Cd2ZnSe3 (I-4m2, no. 119), -1% isotropic strain within the (001) plane | MACE-MPA-0+D3(BJ) (machine-learned potential) | atomic volume: 27 A^3/atom
Cd5S2SeTe2 (R3m, no. 160), +1% isotropic strain within the (0001) plane | MACE-MPA-0 (machine-learned potential) | atomic volume: 32 A^3/atom